* tin tungstate (SnWO₄) (No. 9): r²SCAN energy above competing phases 32 meV/atom
* Nb₄C₃S (No. 156): r²SCAN energy above competing phases 36 meV/atom, states at Fermi level 0.38 per eV per atom
* Pb₂RbCsF₆ (No. 26): r²SCAN energy above competing phases 13 meV/atom
* tetradymite-type Sb₂Te₂Se: vdW-DF3-opt2 energy above competing phases -13 meV/atom, states at Fermi level 0.00 per eV per atom
* Hg₂Sb₄O₅Br₄ (No. 5): r²SCAN energy above competing phases 22 meV/atom
* AlBa₄Si₃ (No. 38): r²SCAN energy above competing phases 24 meV/atom, states at Fermi level 0.51 per eV per atom
* CuGeSiP3 (Cc): r2SCAN+rVV10 energy above competing phases 2 meV/atom, cohesive energy 4.14 eV/atom
* rubidium bismuth molybdate (RbBiMo₂O₈) (No. 49): r2SCAN+rVV10 energy above competing phases 10 meV/atom
* Ge5Te4I2 (Cm): vdW-DF-cx energy above competing phases 15 meV/atom
* RaLiCl₃ (No. 127): r2SCAN+rVV10 energy above competing phases 4 meV/atom
* Pd2Te (P4/nmm): r²SCAN energy above competing phases 69 meV/atom, states at Fermi level 0.53 per eV per atom
* scandium oxybromide (ScOBr) (No. 59): rev-vdW-DF2 energy above competing phases -34 meV/atom